Compound; Space group; Case; Functional; Remark; Vacuum work function [eV]
Mn-Co-Zn compound Mn2CoZn; -; (110)-oriented slab, thickness ≈ 8 Å, Mg substituted for the outermost Zn; HSE12s; doubtful; 3.65
V2Se3; P-1; (010) surface, 13.2 Å film; PBEsol; not the ground state; 4.83
RhCo2NiAl4; R-3m; (10-10) surface, 5.9 Å film; PBEsol; -; 4.44
LaRuSi2; P21/m; (010) surface, 8.2 Å film; r²SCAN; -; 3.64